Calculated properties

Q: What does binary-encounter-Bethe (BEB) theory on G0W0 levels//ωB97X-D3(BJ) give for gaseous PMe2(iPr) (name: isopropyldimethylphosphine) (remark: not checked against measurements)?
A: The total electron ionization cross section at 70 eV is 19.6 Å², the total electron ionization cross section at 100 eV is 18.7 Å², the total electron ionization cross section at 200 eV is 14.4 Å², the total electron ionization cross section at 500 eV is 8.25 Å² and the total electron ionization cross section at 1000 eV is 4.95 Å².

Q: What does LAK on r²SCAN geometries give for an O atom (bonded to 3 In; 3.36 Å from the defect) at an O vacancy with one H 3.6 Å away (charge -1; as H on metal; the missing O was bonded to 3 In and 1 Zn; the metals nearest to the vacant site are In at 1.7 Å, In at 2.0 Å, In at 2.3 Å, In at 3.5 Å and In at 3.9 Å) in amorphous oxide with a metal composition of In:Ga:Zn = 10:1:1 (remark: such values missed their lab check; a learned potential made the glass; it may ionize in a larger cell; metals trap two of the electrons, and in HSE06 such forms are almost never as stable as charge +1)?
A: The ¹⁷O QCC (C_Q) is 5.52 MHz.

Task: estimate the ωB97M-V//ωB97X-D3(BJ) result for gaseous YH(tBu) (name: (tert-butyl)hydridoyttrium) (remark: not checked against measurements).
Answer: adiabatic electron affinity (anion optimises to a rearranged structure) 0.79 eV

Q: What does a mean-field microkinetic model on r²SCAN+rVV10//rev-vdW-DF2 (worse than guessing on published processes) give for thermal ALD of CoSi2 on Si-terminated CoSi2(111) using Co(CO)3(NO) and then SiH3N(CH3)2 (doses: 10 Pa for 2 s then 100 Pa for 10 s, with 5 s purges) (remark: this model missed its lab check; the model has no sink for the precursor's carbon, so any that stays limits growth; saturation is unsure, as dense layers rebuild the surface; no growth of CoSi2, with solid Si3N4 favoured; that may be false, as this functional puts deposition too far uphill)?
A: The net growth per cycle (GPC) of Co at 300 °C is 0.00 atoms/nm², the net growth per cycle (GPC) of Si at 300 °C is 0.00 atoms/nm², the net growth per cycle (GPC) of Co at 400 °C is 0.00 atoms/nm² and the net growth per cycle (GPC) of Si at 400 °C is 0.00 atoms/nm².